Calculated properties

According to r2SCAN+rVV10, CdZnSn2Sb4 in I-4 has a κ-weighted median phonon MFP (r2SCAN, BTE, 300 K) of 200.8 nm and a 4-phonon to total scattering rate ratio for heat-carrying modes (phonon BTE, r2SCAN, 300 K) of 18.7 %.
At the r²SCAN level, the (100) face of TaW5 in Cmmm, orthorhombic shows a WF of 4.81 eV.